Computed values

NbSeSBr2 (C2/m) by MACE-MPA-0+D3(BJ) (machine-learned potential) => lowest optical-branch frequency at the BZ center (negative for an imaginary mode) 64.71 cm-1
ordered TaAs0.5P0.5 (P-6m2) by PET-MAD-S 1.6 (machine-learned potential) => lowest optical-branch frequency at the BZ center (negative for an imaginary mode) 142.2 cm-1
Mg2LaTaO6 (R-3) by MACE-MPA-0+D3(BJ) (machine-learned potential) => lowest optical-branch frequency at the BZ center (negative for an imaginary mode) 68.32 cm-1
SrCaPCl (P4/mmm) by MACE-MPA-0+D3(BJ) (machine-learned potential) => lowest optical-branch frequency at the BZ center (negative for an imaginary mode) 87.89 cm-1
MnSiSb2 (P3m1) by PET-OMat-S (machine-learned potential) => lowest optical-branch frequency at the BZ center (negative for an imaginary mode) 20.99 cm-1
ordered Ga0.5Al0.5Sb (Cm) by PET-MAD-S 1.6 (machine-learned potential) => lowest optical-branch frequency at the BZ center (negative for an imaginary mode) 59.11 cm-1
Sn3Se4S2 (P-1) by SevenNet-0+D3(BJ) (machine-learned potential) => lowest optical-branch frequency at the BZ center (negative for an imaginary mode) 46.90 cm-1
MgHf2O5 (Cmcm) by MACE-MPA-0 (machine-learned potential) => lowest optical-branch frequency at the BZ center (negative for an imaginary mode) 61.39 cm-1
ordered Hf0.5Zr0.5N (C2/m) by SevenNet-l3i5 (machine-learned potential) => lowest optical-branch frequency at the BZ center (negative for an imaginary mode) 123.5 cm-1
PbCdTe2 (R-3m) by MACE-MPA-0 (machine-learned potential) => lowest optical-branch frequency at the BZ center (negative for an imaginary mode) 34.63 cm-1
ordered PdGe0.5Si0.5 (P2_1) by PET-MAD-S 1.6 (machine-learned potential) => lowest optical-branch frequency at the BZ center (negative for an imaginary mode) 64.08 cm-1
NbW2Si6 (C2/m) by PET-MAD-S 1.6 (machine-learned potential) => lowest optical-branch frequency at the BZ center (negative for an imaginary mode) 130.6 cm-1
AuCu3Sn4 (P-3m1) by MACE-MPA-0 (machine-learned potential) => lowest optical-branch frequency at the BZ center (negative for an imaginary mode) 50.97 cm-1
Ru3NiPt2Al6 (Cmmm) by MACE-MPA-0 (machine-learned potential) => lowest optical-branch frequency at the BZ center (negative for an imaginary mode) 65.64 cm-1
Cd2Hg2ZnS5 (Imm2) by GGA-PBEsol => lowest optical-branch frequency at the BZ center (negative for an imaginary mode) 24.36 cm-1
AgAuIn2O4 (P-6m2) by GGA-PBEsol => lowest optical-branch frequency at the BZ center (negative for an imaginary mode) 31.42 cm-1